## hexagonal ordered NiSb₀.₅P₀.₅ [#187]
r²SCAN+rVV10 results
atomic volume: 15 Å3/atom

## monoclinic Cd₄ClH₈K₂MnO₁₆ [#4]
HSE06 results
calculated bandgap: 1.8 eV